Q: What does r2SCAN+rVV10 give for Cs2ZrSnTe4 [P2/m]?
A: The calculated density is 5.44 g/cm³, the energy above the lowest-energy combination of other phases is 21 meV atom⁻¹, the cohesive energy (E_coh) is 3.63 eV per atom and the D(E_F) is 0.03 per eV per atom.

Task: estimate the r2SCAN result for CrB-type YGe.
Answer: calculated density 5.90 g/cm³, energy above the lowest-energy combination of other phases -37 meV atom⁻¹, cohesive energy (E_coh) 4.98 eV per atom and D(E_F) 0.44 per eV per atom

Q: What does r2SCAN+rVV10 give for KRh₆Ga₄Te₂ [#123]?
A: The calculated density is 8.47 g/cm³, the energy above the lowest-energy combination of other phases is 21 meV atom⁻¹, the cohesive energy (E_coh) is 4.75 eV per atom and the D(E_F) is 0.53 per eV per atom.

Q: What does r2SCAN+rVV10 give for Ta₁₃W₆Pb [#123]?
A: The calculated density is 17.48 g/cm³, the energy above the lowest-energy combination of other phases is 62 meV atom⁻¹, the cohesive energy (E_coh) is 8.11 eV per atom and the D(E_F) is 0.88 per eV per atom.

Q: What does r2SCAN give for Zr₂SiAs [#194]?
A: The calculated density is 5.77 g/cm³, the energy above the lowest-energy combination of other phases is 176 meV atom⁻¹, the cohesive energy (E_coh) is 5.70 eV per atom and the D(E_F) is 0.50 per eV per atom.

Task: estimate the r2SCAN result for InHf₄S₈ [#216].
Answer: calculated density 6.14 g/cm³, energy above the lowest-energy combination of other phases 106 meV atom⁻¹, cohesive energy (E_coh) 5.52 eV per atom and D(E_F) 0.54 per eV per atom

Q: What does r2SCAN+rVV10 give for Ge12Sb [C2/m]?
A: The calculated density is 5.35 g/cm³, the energy above the lowest-energy combination of other phases is 67 meV atom⁻¹, the cohesive energy (E_coh) is 3.90 eV per atom and the D(E_F) is 0.03 per eV per atom.

Q: What does r2SCAN give for RhIr₈HgAl₈ [#129]?
A: The calculated density is 13.66 g/cm³, the energy above the lowest-energy combination of other phases is 22 meV atom⁻¹, the cohesive energy (E_coh) is 6.00 eV per atom and the D(E_F) is 0.19 per eV per atom.

Q: What does r2SCAN+rVV10 give for Cd₆GeTe₈ [#111]?
A: The calculated density is 5.69 g/cm³ and the cohesive energy (E_coh) is 2.55 eV per atom.

Task: estimate the r2SCAN result for Ir28Zn28B [P3] (no spin).
Answer: calculated density 15.28 g/cm³, cohesive energy (E_coh) 4.51 eV per atom and D(E_F) 0.35 per eV per atom

Q: What does r2SCAN give for Ba₃PdO₄ [#47]?
A: The calculated density is 6.54 g/cm³, the energy above the lowest-energy combination of other phases is 0 meV atom⁻¹ and the cohesive energy (E_coh) is 5.03 eV per atom.

Q: What does r2SCAN give for LaCo₂Al₂ [#129]?
A: The calculated density is 6.09 g/cm³ and the cohesive energy (E_coh) is 4.47 eV per atom.

Q: What does r2SCAN give for MnPtGe [#189]?
A: The calculated density is 11.43 g/cm³, the energy above the lowest-energy combination of other phases is 43 meV atom⁻¹, the cohesive energy (E_coh) is 4.73 eV per atom and the D(E_F) is 0.38 per eV per atom.

Task: estimate the r2SCAN result for Hf2Zr7TlC8Sb [R3m].
Answer: calculated density 8.39 g/cm³, cohesive energy (E_coh) 7.12 eV per atom and D(E_F) 0.279 per eV per atom

Task: estimate the r2SCAN+rVV10 result for Ag₆Be₃Sn₂MoTe₁₁Cl [#8].
Answer: calculated density 5.81 g/cm³, energy above the lowest-energy combination of other phases 180 meV atom⁻¹ and cohesive energy (E_coh) 3.15 eV per atom

Task: estimate the r2SCAN+U result for CsNiO₂F [#40].
Answer: calculated density 4.83 g/cm³

In experiments on Sr3Al2N4 (orthorhombic), the density is 4.38 g/cm³ (single crystal, calculated from lattice parameters).
Q: What does r2SCAN+rVV10 give for Sr₃Al₂N₄ [#52]?
A: The calculated density is 4.44 g/cm³, the energy above the lowest-energy combination of other phases is -30 meV atom⁻¹ and the cohesive energy (E_coh) is 4.88 eV per atom.

Task: estimate the r2SCAN result for Cs₄SnTe₃Se [#62].
Answer: calculated density 3.99 g/cm³, energy above the lowest-energy combination of other phases 13 meV atom⁻¹ and cohesive energy (E_coh) 2.81 eV per atom

Task: estimate the r2SCAN+rVV10 result for Re₁₇OsGeAs₄₁ [#8].
Answer: calculated density 10.69 g/cm³, energy above the lowest-energy combination of other phases 27 meV atom⁻¹, cohesive energy (E_coh) 4.61 eV per atom and D(E_F) 0.23 per eV per atom

Task: estimate the r2SCAN result for ZrTiN₂ [#123].
Answer: calculated density 6.35 g/cm³, energy above the lowest-energy combination of other phases 87 meV atom⁻¹, cohesive energy (E_coh) 6.85 eV per atom and D(E_F) 0.41 per eV per atom

Task: estimate the r2SCAN result for Ba3LaZr4Sb4 [P4/nmm].
Answer: calculated density 5.95 g/cm³, energy above the lowest-energy combination of other phases 142 meV atom⁻¹, cohesive energy (E_coh) 4.45 eV per atom and D(E_F) 0.49 per eV per atom

Q: What does PBEsol give for La₁₆Ti₁₅ReGe₁₆ [#121]?
A: The calculated density is 6.69 g/cm³, the energy above the lowest-energy combination of other phases is 53 meV atom⁻¹ and the D(E_F) is 1.18 per eV per atom.

Q: What does r2SCAN give for AgZn₂AlO₄ [#31]?
A: The calculated density is 5.61 g/cm³, the energy above the lowest-energy combination of other phases is 72 meV atom⁻¹ and the cohesive energy (E_coh) is 4.43 eV per atom.

Task: estimate the r2SCAN result for Zn₆CF₁₆ [#217].
Answer: calculated density 2.23 g/cm³, energy above the lowest-energy combination of other phases 161 meV atom⁻¹ and cohesive energy (E_coh) 3.63 eV per atom